Calculated properties

Crystal & Case & Functional & Remark & Result \\
\hline
Al(Me-amd)Cl$_2$* → Al(Me-amd)Cl* + Cl* on the Al/Rh-terminated RhAl(110) surface & Me-amd: N,N'-dimethylacetamidinate & RPBE//rev-vdW-DF2 & - & energy barrier for the surface reaction from the adsorbed initial state 0.07 eV; transition-state energy relative to the gas-phase reactant 0.15 eV \\
surface reaction CCOH_ads → CCO_ads + H_ads on single-crystal Ru(0001) & - & RPBE//rev-vdW-DF2 & - & energy barrier for the surface reaction from the adsorbed initial state 1.10 eV \\
surface reaction BF$_3$_ads → BF$_2$_ads + F_ads on single-crystal Mo(111) & - & RPBE//rev-vdW-DF2 & - & energy barrier for the surface reaction from the adsorbed initial state 0.25 eV; transition-state energy relative to the gas-phase reactant -0.27 eV \\
the reaction CF3C(O)2CHC(O)CF2O* → CF2C(O)CHC(CF3)(O)O* + O* on Cu(111) & - & rev-vdW-DF2 & this method missed its lab check & energy barrier for the surface reaction from the adsorbed initial state 1.57 eV \\
reaction NiCp(NO)* → Ni(cyclo[CCHCHCHCH])(NO)* + H* on Si-terminated NiSi2(111) & - & optB88-vdW//rev-vdW-DF2 & the same calculation in rev-vdW-DF2 missed its lab check; the barrier may be too low, as DFT didn't follow the whole path & energy barrier for the surface reaction from the adsorbed initial state 1.31 eV; transition-state energy relative to the gas-phase reactant -0.40 eV \\
the reaction CH2NCH* → CHNCH* + H* on Si-terminated CoSi2(111) & - & rev-vdW-DF2 & this method missed its lab check & energy barrier for the surface reaction from the adsorbed initial state 0.50 eV \\
decomposition of adsorbed CNH$_2$ to adsorbed NH$_2$ and adsorbed atomic carbon on the Ir(111) surface & - & rev-vdW-DF2 & this method missed its lab check & energy barrier for the surface reaction from the adsorbed initial state 1.80 eV \\
*SiI$_3$ → *SiI$_2$ + *I on the Ni/Si-terminated NiSi(111) facet & - & RPBE//rev-vdW-DF2 & - & energy barrier for the surface reaction from the adsorbed initial state 0.08 eV \\